DFT results

Calculations on Al$_4$CuY$_3$ in Pmmn, No. 59 with r2SCAN yield a reflectance (450 nm) of 49 %, a reflectance (550 nm) of 53 %, a reflectance (633 nm) of 55 % and a reflectance (650 nm) of 56 %.
With r2SCAN, we obtain for YScTeS in R3m a reflectance (450 nm) of 29 %, a reflectance (550 nm) of 35 %, a reflectance (633 nm) of 45 % and a reflectance (650 nm) of 45 %.